{"formula": "H2S/zb-ZnS(110) (one molecule per top-layer Zn, 1/3 dissociated into SH and H)", "case": "band of the antisymmetric deformation of CH3 bonded to Si (6 modes per cell) at the reacting site after the step S-H* + SiMe3(NMe2) → S-SiMe3* + HNMe2, in-plane cell area of 1.2 nm²", "xc": "PBEsol", "remark": "not checked against measurements; the product may have lower forms; rough, from few k-points", "infrared intensity (per cell, summed over both in-plane directions) [km/mol]": 25}
{"formula": "zincblende GaAs", "case": "Ti interstitial (Ti_i), net magnetization 2 μB (q = +2), 3 μB (q = +1)", "xc": "r2SCAN + one-dimensional multiphonon theory with HSE06 coupling", "remark": "from an extrapolated curve; other routes probably dominate; depends on where the coupling is taken; such values missed their lab check badly, and real capture can be far faster", "direct multiphonon capture cross-section at 300 K (hole capture at charge +1) [cm²]": 6e-19}
{"formula": "rhombohedral AlLaO3", "case": "Cr substituting for Al (Cr_Al), net magnetization 2 μB (q = +1), 3 μB (q = 0)", "xc": "HSE06", "mass-weighted displacement ΔQ between the charge states (+1/0) [amu^½ Å]": 1.70, "largest displacement of an atom between the charge states (+1/0) [Å]": 0.09}
{"formula": "wurtzite GaN", "sg": "P63mc", "case": "Cd on Ga's site next to interstitial Ga, charge +1, spin 1/2, about Cs symmetry, nucleus: Cd with 3 N at 2.05 to 2.21 Å and 1 Ga at 2.43 Å, part of the defect, 2.43 Å from the atom with the most spin", "xc": "HSE06", "remark": "this charge is never the stable one; the isotropic part lacks core polarization", "isotropic ¹¹¹Cd hyperfine coupling a [MHz]": 22.3, "axial ¹¹¹Cd hyperfine coupling b (A∥ = a + 2b) [MHz]": -13.4}
{"formula": "4H-SiC", "case": "complex of P substituting for Si and a F interstitial (P_Si–F_i), 4H polytype, charge +1, spin 1/2, on the quasi-cubic site of Si, about C1 symmetry, nucleus: F with 1 Si at 1.64 Å, part of the defect, 2.02 Å from the atom with the most spin", "xc": "HSE06", "remark": "this charge is never the stable one; in a test radical the isotropic part was over 25% off the all-electron value", "isotropic ¹⁹F hyperfine coupling a [MHz]": 705, "axial ¹⁹F hyperfine coupling b (A∥ = a + 2b) [MHz]": 152}
{"formula": "TiN", "sg": "Fm-3m, no. 225", "case": "cleavage along a (100) plane doped with Zr at Ti sites, 2.79 Zr/nm² (1 per 4 in-plane primitive cells), charge-neutral cell, cleaved between planes 2.12 Å apart, Ti and N in the outermost layer of both faces", "xc": "RPBE on rescaled r2SCAN geometries", "remark": "not checked against measurements", "change in the relaxed work of separation per Zr atom (its segregation energy from the crystal to the new surface, negative if it embrittles) [eV]": -0.44, "relative change in the relaxed work of separation (from the pure crystal's) [%]": -9.5, "relaxed work of separation (both faces together) [J/m²]": 1.849}
{"formula": "an extra La atom in amorphous NbN", "case": "relaxed from the largest voids, mean over sites", "xc": "RPBE on r2SCAN geometries", "remark": "the same calculation in r2SCAN missed its lab check; a learned potential made the glass; other atoms move most in some hops; single hops understate the barrier to diffusion", "barrier of the easiest single hop [eV]": 1.75}
{"formula": "wurtzite AlN", "sg": "P63mc", "case": "C on N's site next to S on N's site, charge +1, spin 1/2, about Cs symmetry, nucleus: Al with 3 N at 1.87 to 1.89 Å and 1 C at 2.03 Å, 2.03 Å from the atom with the most spin", "xc": "r2SCAN on HSE06 geometries", "quadrupole coupling eQVzz/h of ²⁷Al [MHz]": 8.70, "net spin on the atom (in its Voronoi cell) [electrons]": 0.067}
{"formula": "initially bare tetragonal SrTiO3(001), TiO2-ended, after adsorbing 7.4 HCl per nm²", "case": "1.21 nm² cell", "xc": "r2SCAN+rVV10", "remark": "a rebuilt layer, which a real surface needn't reach", "mean Bader charge (added H bonded to 1 O) [e]": 0.60, "mean H-O bond length (added H bonded to 1 O) [Å]": 0.972}
{"formula": "the gas-phase protolysis RhCl3 + HN(CH3)2 → Rh(N(CH3)2)Cl2 + HCl", "xc": "ωB97M-V//ωB97X-D3(BJ)", "remark": "this method missed its lab check on activation energies; a ground state's spin is unsure", "activation enthalpy at 298 K (from separated reactants, triplet path) [kJ/mol]": -16.9}
{"formula": "gaseous ZnCl(NEtMe)", "case": "name: chloro(ethylmethylamido)zinc", "xc": "binary-encounter-Bethe (BEB) theory on G0W0 levels//ωB97X-D3(BJ)", "remark": "not checked against measurements", "total electron-impact ionization cross section at 70 eV [Å²]": 17.3, "total electron-impact ionization cross section at 100 eV [Å²]": 17.0, "total electron-impact ionization cross section at 200 eV [Å²]": 13.9, "total electron-impact ionization cross section at 500 eV [Å²]": 8.55, "total electron-impact ionization cross section at 1000 eV [Å²]": 5.32}
{"formula": "Al-substituted ZnSe (F-43m, Zn-site dopant fraction 6.25%, dopant concentration 1.4×10²¹ cm⁻³)", "case": "neutral dopants arranged periodically, cell fixed to the undoped r2SCAN cell", "xc": "r2SCAN", "remark": "not checked against measurements; rough, as the carriers share unlike valleys", "mean linear lattice strain if the cell were freed [%]": 0.517, "linear lattice strain per dopant density [Å³]": 3.76, "calculated change in the band gap from the dopants' lattice strain alone [eV]": -0.067}
{"formula": "the reaction Al(N(CH3)2)Cl2* → Al(N(CH3)2)Cl* + Cl* on Al/Cu-terminated η2-CuAl(001) (axes b < c < a)", "xc": "r2SCAN+rVV10//rev-vdW-DF2", "remark": "the same calculation in rev-vdW-DF2 missed its lab check", "activation barrier from the adsorbed reactant [eV]": 0.61, "energy of the transition state relative to the gas-phase reactant [eV]": -2.27}
{"formula": "B4 ZnO", "case": "Fe interstitial (Fe_i), charge state +3, 5 unpaired electrons, free-carrier scattering neglected, defect concentration 1 × 10²⁰ cm⁻³", "xc": "r2SCAN + T-matrix and Boltzmann transport", "remark": "this method missed its lab check on dopants that give free carriers; the defect's scattering is probably a little low; leaves out scattering by the defect's spin or reorientation; the longest shear waves are probably too slow", "mean phonon-defect scattering rate (0.5 THz) [ns⁻¹]": 0.31, "mean phonon-defect scattering rate (1 THz) [ns⁻¹]": 4.2}
{"formula": "cyclo-C(CH3)(O)CHCCCH adsorbed on Rh(100)", "xc": "rev-vdW-DF2", "remark": "this method missed its lab check", "formation energy (against CH4(g), H2O(g) and H2(g)) [eV]": 6.16}
{"formula": "amorphous GaZnO_x (Ga/Zn = 2/1)", "case": "O atom (bonded to 3 Ga and 1 Zn; 3.74 Å from the defect) at an O vacancy holding two H (charge 0; as two H on metals; the missing O was bonded to 2 Ga and 1 Zn; nearest metals Ga at 1.7 Å, Ga at 1.9 Å, Zn at 2.0 Å, Zn at 3.0 Å and Ga at 3.1 Å)", "xc": "r2SCAN", "remark": "not checked against measurements; a learned potential made the glass; with the core hole its sign may differ", "initial-state O 1s binding-energy shift (relative to its element's mean in the defect-free film) [eV]": -0.21, "initial-state O 1s binding-energy shift (relative to the same atom without the defect) [eV]": -0.13}